1. lead cadmium tin selenide (PbCdSn$_2$Se$_4$) (space group P2/m), neutral antisite Sn on the Cd sublattice, pure-element reservoirs, 32-atom supercell: HSE (remark: doubtful: it includes the strain energy of another functional's geometry) formation energy 0.30 eV
2. yttrium cobalt silicide (YCoSi) (space group P4/nmm): GGA-PBEsol formation energy per atom -0.82 eV per atom
3. fcc iridium, (311)-oriented surface, 10.4 Å thick: HSE03 electron work function 5.33 eV; vs observed: Ir (Fm-3m): work function = 5.46 eV
4. Zr$_2$NiZn$_3$ intermetallic (space group P6$_3$/mmc), (10$\bar{1}$0)-oriented surface, 13.2 Å thick: HISS theoretical VBM–CBM gap 0.00 eV
5. Sb2S3, neutral S-on-Sb antisite (site 2 of 2) in a sheet, 30-atom cell: GGA-PBEsol (remark: doubtful) electron work function 4.47 eV
6. CoCu$_2$Al$_4$ intermetallic (space group C2/m), (001)-oriented surface, 8.0 Å thick: BEEF-vdW (remark: doubtful: it includes the strain energy of another functional's geometry) γ$_{surf}$ 1.11 J/m²
7. cesium hexachloroplumbate(IV) (space group P$\bar{3}$): revM11 theoretical highest occupied to lowest unoccupied eigenvalue gap 7.484 eV
8. magnesium aluminate (space group I4$_1$/amd), Au at the Al position, 1/8 substitution: TASK theoretical highest occupied to lowest unoccupied eigenvalue gap 1.478 eV
9. CoNi$_4$ intermetallic (space group I4/m), (001)-oriented surface, 5.2 Å thick: DFT-LDA (remark: doubtful: it includes the strain energy of another functional's geometry) γ$_{surf}$ 3.24 J/m²
10. Ag$_3$TeSe$_3$Br (space group R3m), As at the Se position, 1/12 substitution: LAK (remark: doubtful: it includes the strain energy of another functional's geometry) ΔE$_{sub}$ 1.08 eV
11. calcium iodide (space group R$\bar{3}$m): HSE06+D3 theoretical widest band gap in the vicinity of the Fermi level 4.649 eV, theoretical highest occupied to lowest unoccupied eigenvalue gap 4.649 eV; vs observed: CaI2 (P-3m1): band gap = 6.0 eV
12. D019 Ti$_3$In (space group P6$_3$/mmc), Cu at the In position, x_Cu = 16.7%: OFR2 electronic density of states near the Fermi level (within about 0.4 eV) 1.302 states/eV per atom
13. ScTiAg4 (space group P4/mmm): GGA-PBEsol formation energy per atom -0.17 eV per atom
14. MoCo$_3$SiGe$_3$ (space group P1): r²SCAN electronic density of states near the Fermi level (within about 0.4 eV) 0.770 states/eV per atom, formation energy referenced to the R3 phases of MoCo$_3$Si$_4$ and MoCo$_3$Ge$_4$ 35.36 meV/atom
15. Ti2Sn (space group P63/mmc): MS2 electronic density of states near the Fermi level (within about 0.4 eV) 0.846 states/eV per atom
16. V$_4$Cr$_2$Mn$_3$ intermetallic (space group P$\bar{3}$m1), (10$\bar{1}$0)-oriented surface, 13.9 Å thick: r²SCAN electron work function 4.15 eV
17. Ca$_3$SO$_5$ (space group Imm2): HISS (remark: doubtful) directionally averaged hole effective mass (harmonic mean) 2.465 mₑ
18. Pb$_2$HgO$_2$Cl$_2$ (space group C2/m): MS1 formation energy per atom -0.98 eV per atom
19. Sc$_3$Zr$_3$FeBi$_2$ intermetallic (space group P$\bar{6}$2m), neutral antisite Sc on the Zr sublattice, pure-element reservoirs, 27-atom supercell: GGA-PBEsol formation energy -0.17 eV
20. thiodithiazyl dichloride (space group P2$_1$): r2SCAN+D4 effective mass of electrons 1.27 mₑ
21. Bi$_4$S$_3$Te$_3$ (space group Cm): PET-MAD-S 1.6+D3(BJ) (machine-learned potential) cell volume per atom 30.1 Å^3/atom
22. SrScAs (space group P4/nmm), (101) surface, 11.6 Å film: DFT-LDA electron work function 3.58 eV
23. vanadium titanium silicide (VTiSi$_4$) (space group F222), (110)-oriented surface, 8.1 Å thick: rMS-RPBEl (remark: doubtful: it includes the strain energy of another functional's geometry) γ$_{surf}$ 2.43 J/m²
24. Zn$_3$Al intermetallic (space group I4/mmm), In at the Al position, 1/8 substitution: GGA-PBEsol ΔE$_{sub}$ 0.39 eV